Calculated properties

| Crystal | Case | Functional | Remark | Result |
|---|---|---|---|---|
| clean 2×1-reconstructed Si(001) surface | band of the symmetric N-H stretch of NH2 bonded to Si (one mode per cell) at the reacting site after the step NH3(g) → NH2* + H* (at the two atoms of one dimer (bare Si and bare Si)), 2.4 nm² cell | PBEsol | the product may have lower forms | mean bond distance of the stretching bonds 1.020 angstrom |
| dried amorphous SiO2 with strained, exposed Si sites and 1.4 free OH/nm² | band of the antisymmetric C-H stretch of CH3 bonded to Si (6 modes per cell) at the reacting site after the step O-H* + SiMe3(NMe2) → O-SiMe3* + HNMe2, 1.5 nm² cell | r2SCAN+rVV10 | one small patch, and a learned potential made the glass; the product may have lower forms | mean bond distance of the stretching bonds 1.094 angstrom; longitudinal interatomic force constant (Cartesian IFC) of the bond 30.0 eV/Å² |